{"compound": "Li2Al2Se3Te", "space_group": "C2", "method": "WC", "remark": "doubtful", "orientationally averaged effective hole mass (harmonic average) [m₀]": 0.539}
{"compound": "tetragonal Li2BaAsP", "space_group": "I4mm, no. 107", "method": "MS-PBEl", "orientationally averaged effective hole mass (harmonic average) [m₀]": 0.462}